{"formula": "monoclinic titanium orthosilicate (TiSiO4)", "sg": "C2/m, monoclinic", "case": "under uniaxial strain of +3% in the [010] direction", "xc": "PBEsol", "hole mass (harmonic mean over directions) [m_e]": 1.986, "energy relative to the unstrained cell [meV/atom]": 8.002, "uniaxial stress, positive in tension [GPa]": 8.868}
{"formula": "monoclinic ordered Sn0.2Si0.8C", "sg": "Cm, monoclinic", "case": "+1% strain along [010], no Poisson relaxation", "xc": "PBEsol", "calculated band gap [eV]": 1.1}
{"formula": "monoclinic CdHgV2O7", "sg": "C2, monoclinic", "xc": "LDA", "mean electron effective mass [electron masses]": 1.30}
{"formula": "monoclinic AlCu2InO4", "sg": "P2/m, monoclinic", "case": "fixed ScCu2InO4 cell", "xc": "PBE", "remark": "doubtful", "hole mass (harmonic mean over directions) [m_e]": 1.538}
{"formula": "SnCd2Se2Te", "sg": "Immm", "xc": "MACE-MPA-0 (machine-learned potential)", "shear modulus (Hill average) [GPa]": 20.76, "Young's modulus (Hill average) [GPa]": 54.14, "Poisson's ratio (Hill average)": 0.304, "longitudinal speed of sound in a polycrystal [km/s]": 3.361, "transverse speed of sound in a polycrystal [km/s]": 1.784, "elastic Debye temperature [K]": 198.6}
{"formula": "tetragonal V2WCrN2", "sg": "P4mm, tetragonal", "xc": "PBEsol", "volume [Å³ per atom]": 10}
{"formula": "monoclinic Ge3Si2C3", "sg": "Pm, monoclinic", "case": "(100) in-plane biaxial strain of +2.4%", "xc": "PBEsol", "remark": "doubtful", "energy relative to the unstrained cell [meV/atom]": 10.73}
{"formula": "Ca2AlBiO6", "sg": "Fm-3m", "case": "at 6 GPa", "xc": "PBE0@PBE", "calculated band gap [eV]": 3.5}
{"formula": "Pb2ZrHfO6", "sg": "Amm2", "xc": "PBE", "mean electron effective mass [electron masses]": 0.31}
{"formula": "cubic lithium arsenide (Li3As)", "sg": "Fm-3m, cubic", "xc": "SCAN", "remark": "doubtful: the result may have an error that comes from the set-up or the analysis", "elastic constant C11 [GPa]": 101.7, "elastic constant C12 [GPa]": 43.53, "elastic constant C44 [GPa]": -46.21}
{"formula": "Mg2TiGeO6", "sg": "R3", "xc": "GW (G₀W₀@PBEsol)", "calculated band gap [eV]": 5.4}
{"formula": "PbHgSSe", "sg": "R3m", "xc": "mBJ", "calculated smallest direct gap [eV]": 1.303}